| compound | space group | functional | result |
|---|---|---|---|
| thortveitite-type Ca2As2O7 | C2/m | r²SCAN | ρ_calc 3.59 g/cc; decomposition energy (negative if stable) 9 meV per atom; cohesive energy 4.98 eV per atom |
| Ag8GaAl7Te16 | I-4 | HSEsol | ρ_calc 5.52 g/cc; decomposition energy (negative if stable) 0 meV per atom |
| SrSb2P | C2/m | r2SCAN+rVV10 | ρ_calc 5.17 g/cc; decomposition energy (negative if stable) 94 meV per atom; cohesive energy 3.35 eV per atom; electronic DOS g(EF) 0.13 per eV per atom |
| Zr3TiAs4 | P3m1 | r²SCAN | volume 19.7 Å3/atom |